Within r2SCAN+rVV10, Sb₄TeTl₂ (R3̄m) is found to have a density of 7.55 g/cm³, a cohesive energy of 2.74 eV/atom and a states at Fermi level of 0.082 per eV per atom.
Within r2SCAN+U+rVV10, FeHMnO₃ (Cmc2₁) is found to have a density of 4.45 g/cm³ and an energy above competing phases of 23 meV/atom.